Task: estimate the r2SCAN meta-GGA result for Ni2Fe4Ba3As6 (C2/m).
Answer: formation energy -0.70 eV/atom

Q: What does r²SCAN with spin-orbit coupling give for K2PH2 (Imm2)?
A: The spin splitting at the valence edge in r2SCAN is 0.000 meV, the Rashba coefficient of the valence edge in r2SCAN is 0.01 eV Å, the spin splitting at the conduction edge in r2SCAN is 0.000 meV, the Rashba coefficient of the conduction edge in r2SCAN is 0.01 eV Å and the valley splitting of the valence edge in r2SCAN is 0.000 meV.

Task: estimate the r2SCAN meta-GGA result for TlMn2As2 (I4/mmm).
Answer: net magnetic moment 0.00 μB/atom

Task: estimate the HSE06 hybrid DFT result for beryllium carbonate (P42/mnm).
Answer: calculated band gap 7.66 eV

Q: What does r2SCAN meta-GGA give for Mo3CuSe3 (P63/m)?
A: The net magnetic moment is 0.00 μB/atom.

Task: estimate the r2SCAN meta-GGA result for Ir4ZrGd (F-43m).
Answer: shear modulus 107 GPa and Young's modulus 279 GPa

Q: What does r2SCAN meta-GGA give for CuTlTe (P4/nmm)?
A: The net magnetic moment is 0.00 μB/atom.

Q: What does r2SCAN meta-GGA give for lithium carbonate (C2)?
A: The density is 2.04 g/cm³, the energy above competing phases is 50 meV/atom and the cohesive energy is 5.19 eV/atom.
In the lab, Li2CO3 (monoclinic, C2/c) shows a density of 2.11 g/cm³ (298 K).

Q: What does HSE06 hybrid DFT give for KSbS2 (C2/c)?
A: The net magnetic moment is 0.00 μB/atom.

Q: What does r²SCAN+U give for Cs3NiO6 (P-1)?
A: The density is 4.00 g/cm³ and the energy above competing phases is 9 meV/atom.

Q: What does r2SCAN meta-GGA give for SrLi8 (P4/nnc)?
A: The volume is 25.4 Å³/atom.

Task: estimate the r²SCAN+rVV10 result for Zr2Sc3K3O10 (Cmcm).
Answer: volume 15.3 Å³/atom

Q: What does r²SCAN+rVV10 give for MnAgF6 (P-1) (remark: the magnetic order is undecided)?
A: The net magnetic moment is 0.25 μB/atom.

Task: estimate the r2SCAN meta-GGA result for Ni5Fe4Ge3 (P4/mmm).
Answer: formation energy -0.15 eV/atom

Task: estimate the HSE06 hybrid DFT result for Zr4Ni3S8 (P3m1).
Answer: calculated band gap 0.68 eV

Task: estimate the r2SCAN meta-GGA result for IrAu4Zn5 (P4mm).
Answer: volume 15.2 Å³/atom

Q: What does HSE06 hybrid DFT give for LiSrP (Pnma)?
A: The calculated band gap is 1.92 eV.

Task: estimate the r²SCAN+U result for Ti9O11 (P1).
Answer: density 4.60 g/cm³

Q: What does r²SCAN+U give for Mn2CuNaF8 (P-1)?
A: The formation energy is -2.66 eV/atom.

Q: What does r²SCAN+U give for TiCrO4 (Pmn21)?
A: The formation energy is -2.66 eV/atom.

Q: What does PBEsol+DMFT at 600 K with a fixed double counting give for PdNi2O4 (Fd-3m) (double counting: fixed, kelvin: 600)?
A: The magnetic ions' share of the states at the poorer edge of the gap by DMFT, taken as 0 if there is no gap or a wide band sets it is 0.0 %.

Task: estimate the DFT (PBE) result for potassium hexafluoromolybdate(III) (Fm-3m).
Answer: net magnetic moment 0.00 μB/atom

Task: estimate the DFT (PBE) result for Mg6Gd (R-3m).
Answer: net magnetic moment 0.00 μB/atom

Task: estimate the r2SCAN meta-GGA result for BaCdAu2C6N6 (P1).
Answer: volume 20.3 Å³/atom

Task: estimate the r²SCAN+rVV10 result for TlRaO2Br (P4mm).
Answer: volume 24.8 Å³/atom

Task: estimate the r2SCAN meta-GGA result for Be3OsTc2 (P63/mmc).
Answer: calculated band gap 0.00 eV

Task: estimate the DFT (PBE) result for Sc4In3Ga (I4/mmm).
Answer: formation energy -0.46 eV/atom

Q: What does r2SCAN meta-GGA give for ScNi2Si2 (I4/mmm)?
A: The bulk modulus is 155 GPa.

Q: What does HSE06 hybrid DFT give for MnLa2N3 (Immm)?
A: The calculated band gap is 0.77 eV.

Task: estimate the r2SCAN meta-GGA result for MnSr2IF5 (C2/m).
Answer: formation energy -3.33 eV/atom

Task: estimate the r2SCAN meta-GGA result for AlAuS2 (P63/mmc).
Answer: density 6.17 g/cm³, energy above competing phases -38 meV/atom and cohesive energy 4.09 eV/atom

Task: estimate the PBEsol+DMFT at 600 K result for cubic quadruple perovskite Mn7SrO12.
Answer: magnetic ions' share of the states at the poorer edge of the gap by DMFT, taken as 0 if there is no gap or a wide band sets it 0.0 % and mean lasting moment of the Mn atoms by DMFT 3.8 μB